First-principles data

Within RPBE-D3//r2SCAN+rVV10, AlMe3 adsorbed on amorphous InGaZnO4 with 6.9 OH per nm² (coverage 0.86 per nm², intact) (remark: not checked against measurements; one small patch, and a learned potential made the glass; counts from the monomer, though the vapour can be largely dimers; the surface is metastable, as it has a lower form; at best metastable, as a reacted form is lower in r2SCAN+rVV10) is found to have an E_ads (negative for stable adsorption) of -1.47 eV.
Within RPBE-D3//r2SCAN+rVV10, TaCl5 adsorbed on dried amorphous SiO2, with strained, exposed Si and 1.4 free OH per nm² (coverage 0.69 per nm², reacted: its Ta on 1 O, 1 of its Cl on 1 Si, inserted into a surface bond, and in the surface 1 Si-O bond opened) (remark: the same calculation in r2SCAN+rVV10 missed its lab check; one small patch, and a learned potential made the glass; the surface is metastable, as it has a lower form; other products may be lower) is found to have a reactive adsorption energy E_ads vs. gas-phase adsorbate (more negative = stronger binding) of -1.76 eV.